1. Cs$_{3}$Br$_{2}$Cl (Cmcm): PBEsol bulk modulus B 13 GPa
2. TiNbNi$_{2}$Zn$_{2}$ (P$\bar{3}$m1): GAM DOS within ~0.2 eV of E$_{F}$ 0.515 states/eV per atom